Computed values

Task: estimate the PBE0-D3(BJ)//ωB97X-D3(BJ) result for the electron-induced ion-pair dissociation of gaseous MnH(CO) into CO⁺ and MnH⁻ (remark: not checked against measurements).
Answer: thermochemical threshold energy at 0 K 14.16 eV

Task: estimate the LAK on r²SCAN geometries result for an In atom (bonded to 6 O at 2.13 to 2.55 Å) in a-InGaO (In:Ga = 2:1) (defect-free, quenched sample 1) (remark: such values missed their lab check, which had only other elements; a learned potential made the glass).
Answer: quadrupole coupling C_Q of ¹¹⁵In 181 MHz

Task: estimate the transition-state theory on optB88-vdW//r²SCAN+rVV10 result for MoCl5 adsorbed on a full inhibitor layer of isopropanol (bound by iPrOH → C3H7O* + ½ H2; 4.0 per nm²) on clean W(110) (1.48 nm² cell, gas at 10 Pa) (remark: not checked against measurements; the inhibitors move aside, over an unknown barrier; with estimated vibrations).
Answer: log10 of the equilibrium fractional coverage by the intact molecule, ignoring reactions (400 °C) 0.0

Q: What does r²SCAN give for an O atom (bonded to 1 In and 3 Zn; 3.59 Å from the defect) at an O vacancy holding one H (charge +1; as H on metal; the missing O was bonded to 3 In and 1 Zn; nearest metals Zn at 1.6 Å, In at 2.1 Å, In at 2.6 Å, Zn at 3.0 Å and In at 3.0 Å) in amorphous indium gallium zinc oxide with an atomic ratio of In:Ga:Zn = 5:1:3 (remark: not checked against measurements; a learned potential made the glass; without the cell's charged background, about 0.2 eV higher per unit of positive charge; with the core hole its sign may differ)?
A: The initial-state O 1s binding-energy shift (relative to its element's mean in the defect-free film) is -0.12 eV and the initial-state O 1s binding-energy shift (relative to the same atom without the defect) is -0.35 eV.

Q: What does LC-ωPBE-D3(BJ)/SMD//B3LYP-D4 give for hydrolytic cleavage of the silicon–germanium bond of the SiGe model compound SiH3-GeH3 by H2O in an aqueous medium (3 further explicit waters, in pure water, direct path with no adduct) (remark: this method missed its lab check; in ωB97M-V/SMD it lies below a neighboring minimum, so is no barrier from that side)?
A: The Gibbs energy of the second transition state relative to the separated reactants (2 H transfers, 25 °C) is 99.8 kJ/mol.

Q: What does LDA give for tetragonal (P42/nmc) Hf0.5Zr0.5O2 with Sn on 6.25% of the cation sites (stress-free, one quasi-random Hf15Zr15Sn2O64 cell) (remark: the same calculation in r2SCAN+rVV10 missed its lab check)?
A: The energy relative to the polar Pca21 phase is 37.1 meV per formula unit.

Q: What does HSE06 give for Al,Ti-codoped polar orthorhombic (Pca2_1) ZrO2 with Al on 12.5% and Ti on 6.25% of the cation sites and compensating vacancies on 3.12% of the O sites (stress-free, one quasi-random Zr26Al4Ti2O62 cell, single domain, axis 1 the long one and 3 along the polarization as counted from fluorite) (remark: not checked against measurements; the polar phase is strongly distorted)?
A: The piezoelectric constant e33 is -2.00 C/m², the piezoelectric constant e31 is -2.10 C/m², the piezoelectric constant e32 is -1.43 C/m², the piezoelectric constant e15 is -0.24 C/m² and the piezoelectric constant e24 is 0.36 C/m².

Q: What does LAK + Landauer transport give for substitutional Cl on Ni sites at the Σ3 (112)[1-10] STGB in CsCl-structured NiAl (1.24 solute atoms per nm²) (remark: the same calculation in r2SCAN missed its lab check on pure metals' clean boundaries; may not be converged)?
A: The specific resistance added to the clean boundary's is 0.207 fΩ m², the specific resistance is 0.512 fΩ m², the mean electron reflection probability is 34.9 % and the Landauer conductance per area is 0.6809 ×10¹⁵ S/m².